First-principles data

formula & space group & case & functional & remark & E$_f$ [eV atom⁻¹] & experiment \\
\hline
AlB$_2$GaSb$_4$ & Pmm2 & - & PBE & doubtful: it includes the strain energy of another functional's geometry & 0.62 & - \\
Ce$_3$HfO$_8$ & P4/mmm & - & PBE & - & -3.37 & - \\
CoPb & Pm$\bar{3}$m & - & WC & - & 0.55 & - \\
Ta2MoIn & Fm-3m & - & PBEsol & - & 0.23 & - \\
W3SnSe3Te5 & Pm & - & r²SCAN+D3(BJ) & - & -0.11 & - \\
rock-salt CSi & - & - & PBE & - & 0.47 & CSi (phase not stated): formation enthalpy = -65.3 kJ/mol, or -0.338 eV/atom (298 K) \\
ordered Ga$_{0.375}$Al$_{0.625}$As & P3m1 & P3m1 atomic arrangement with 25% mixed pairs & r2SCAN & - & -0.56 & - \\
La3Mo2N3O4 & I-4m2 & - & r²SCAN+D3(BJ) & doubtful: it includes the strain energy of another functional's geometry & -2.28 & - \\